DFT results

Within HSE06 on r2SCAN geometries, an O atom (bonded to 2 In, 1 Ga and 1 Zn; 2.65 Å from the defect) at interstitial H (charge -1; as H on metal; nearest metals Ga at 1.6 Å, Ga at 2.5 Å, In at 2.7 Å, Ga at 3.2 Å and Ga at 3.8 Å) in low-density amorphous structure of InGaZnO4 at 5.24 grams per cubic centimetre (remark: such values missed their lab check; a learned potential made the glass; usually not the lowest form at this charge) is found to have a ¹⁷O QCC (C_Q) of 2.54 MHz.